Calculations on V3CrMoAl [I4/mmm] with HSE06 hybrid DFT yield an E_f of 0.00 eV/atom. Calculations on Ta6Mo5Co [Immm] with PET-OMat-S (machine-learned potential) yield an E_f of -0.17 eV/atom. Calculations on Nb2W3Mo4 [P-3m1] with GGA-PBEsol yield an E_f of -0.09 eV/atom. With HSE06 hybrid DFT, we obtain for NbV3O10 [P1] (remark: doubtful: it relaxed to a cell whose proportions differ from the given one's by over 8%) an E_f of -2.46 eV/atom. With r2SCAN+SOC, we obtain for Ba3Sn8Bi [P3m1] an E_f of -0.42 eV/atom. With HSE06 hybrid DFT, we obtain for MgRh4Ge6 [I-42m] (remark: doubtful: it includes the strain energy of another functional's geometry) an E_f of -0.61 eV/atom. Calculations on LaScGa2 [Fm-3m] with GGA-PBEsol yield an E_f of -0.56 eV/atom. Calculations on CaRu2C2 [I4/mmm] with GGA-PBEsol yield an E_f of 0.09 eV/atom. With DFT-LDA, we obtain for Cs2I3BrF2 [I4mm] an E_f of -1.70 eV/atom. With HSE06+D3(BJ), we obtain for a sheet of Ti2Pt3Se10 [C2/m] (1 monolayer) (remark: doubtful: it includes the strain energy of another functional's geometry) an E_f of -0.58 eV/atom. Calculations on CdZn2SSe2 [I-4m2] with BLYP (remark: doubtful: it includes the strain energy of another functional's geometry) yield an E_f of -0.73 eV/atom. With SCAN, we obtain for InGaSe3 [Cc] (remark: doubtful: it includes the strain energy of another functional's geometry) an E_f of -0.62 eV/atom.